[hybrid DFT (HSE06)] monoclinic hafnia [P2₁/c], Sn-N pair (Sn_{Hf}–N_{O}), charge 0, spin 1/2, on the O site with 3 Hf at a mean 2.08 Å, about C1 symmetry, nucleus: Hf with 6 O at 2.03 to 2.23 Å and 1 N at 2.16 Å, 2.16 Å from the atom with the most spin (remark: this charge is never the stable one; the isotropic part lacks core polarization): isotropic ¹⁷⁷Hf hyperfine coupling a = -23.9 MHz, axial ¹⁷⁷Hf hyperfine coupling b (A∥ = a + 2b) = -0.95 MHz
[HSE06 on r2SCAN geometries] a-GaZnO (Ga:Zn = 5:1), O atom (of a hydroxyl; neighbours Ga at 2.03 Å (which has 4 O), Ga at 2.10 Å (5 O), Zn at 2.36 Å (5 O); H at 0.981 Å; 0.98 Å from the defect) at interstitial H (charge +1; as a hydroxyl; nearest metals Ga at 2.4 Å, Ga at 2.4 Å, Ga at 2.5 Å, Ga at 2.9 Å and Zn at 3.1 Å) (remark: such values missed their lab check; a learned potential made the glass): quadrupole coupling C_Q of ¹⁷O = 7.33 MHz, field-gradient asymmetry η = 0.43
[r2SCAN+rVV10] α-cristobalite SiO2(101) with 4.9 OCH3 per nm², etch step (*O)3Si(OCH3) + HCl(g) → (*O)2SiCl(OCH3) + *OH (HCl breaking the Si-O back bond), 1.63 nm² cell (remark: this method missed its lab check on barriers): activation barrier (from the adsorbed state) = 1.50 eV, transition-state energy (relative to the separated reactants) = 1.11 eV, reverse barrier = 0.10 eV, overall barrier (largest rise from any state to a later one) = 1.50 eV
[optB88-vdW//rev-vdW-DF2] Ru(acac)2(CO)₂* → Ru(acac)(CO)₂* + acac* (acac = acetylacetonate) on Ru(101̄5) with a preadsorbed B layer of 10.6 per nm², 1.69 nm² cell, acac: acetylacetonate (remark: the same calculation in rev-vdW-DF2 missed its lab check on clean surfaces' barriers; the barrier may be too high, as the path starts above the reactants' lowest state; the surface itself rearranges; the search may have missed a lower arrangement of the layer; DFT didn't follow the whole path): energy of the transition state relative to the gas-phase reactant = -2.15 eV